Simulation summary

PBEsol predicts that AgPtB (space group P-3m1) (m/n superlattice, m = 4, n = 4) has a formation enthalpy of 0.2 eV per atom.
SevenNet-0 (machine-learned potential) gives TiRhCu (space group Cmcm) (remark: doubtful: it relaxed to a cell whose proportions differ from the given one's by over 8%) a formation enthalpy of -0.6 eV per atom.